Calculated properties

PdSe2F [#20], uniaxially strained by +3% along [100], zero transverse strain
functional: HSE06
calculated E_g: 0.00 eV

CuAu-I-type IrMn
functional: r2SCAN+SOC
calculated E_g: 0.00 eV

Ir2Ni [#164], uniaxially strained by +2% along [11-20], zero transverse strain
functional: HSE06
calculated E_g: 0.00 eV

ordered Ga0.25In0.5Al0.25N [#82]
functional: CAM-B3LYP
calculated E_g: 4.96 eV

BaNiPF [#129], ε_biax = +0.8% in the (001) plane
functional: HSE06
calculated E_g: 0.00 eV

ordered Cd0.4Zn0.6S0.4Te0.6 [#160], ε_biax = +0.8% in the (0001) plane
functional: DD-RSH-CAM
calculated E_g: 1.26 eV

SnGeSi6 [Pmm2]
functional: HSE06
calculated E_g: 0.77 eV

MgScTa [#156]
functional: HSE12
calculated E_g: 0.00 eV